r2SCAN+rVV10 gives a single Pd adatom at a B step (with a triangular microfacet) of Pd(111) (remark: this method missed its lab check on barriers; the slab's magnetism may be an artefact) an upper-terrace diffusion barrier (hopping) of 0.130 eV, a hopping activation energy along the base of the step of 0.487 eV, a step-descent barrier by hopping, from the upper step edge of 0.657 eV, an Ehrlich–Schwoebel barrier for hopping (step-descent saddle energy minus terrace saddle energy) of 0.617 eV, an Ea for step descent by exchange (initial state at the upper step edge) of 0.231 eV and an Ehrlich–Schwoebel barrier for exchange (step-descent saddle energy minus terrace saddle energy) of 0.190 eV.